Computed values

According to r2SCAN+rVV10 shifted to the HSE06 gap, AsSeCl [P3m1, No. 156] has a static refractive index n(0) of 3.20, a high-frequency dielectric constant of 10.2, a refractive index at 589 nm of 3.86, a birefringence in the long-wavelength limit of 0.390, a birefringence Δn at 589 nm of 0.750 and a photon energy hν at the 1 per micron onset of direct absorption of 1.81 eV. At the r²SCAN level, GaAlO₃ [R32, No. 155] shows a bulk modulus B0 of 246 GPa.